First-principles data

orthorhombic PdSi in Pnma, #62, 0.2 at.% Si-rich; RPBE + dilute-defect thermodynamics (remark: the same calculation in r2SCAN missed its lab check on diffusion in compounds; a lower path may exist); Q_eff (Pd vacancy, ∥ c, 300 °C), formation plus migration: 2.15 eV; E_a = E_f + E_m for diffusion along [001] mediated by Pd antisite-vacancy pairs at 300 °C, effective value: 5.37 eV; E_a = E_f + E_m for diffusion along [001] mediated by Si antisite-vacancy pairs at 300 °C, effective value: 1.87 eV; effective activation energy for divacancy-mediated diffusion along the c axis at 300 °C (formation + migration): 2.20 eV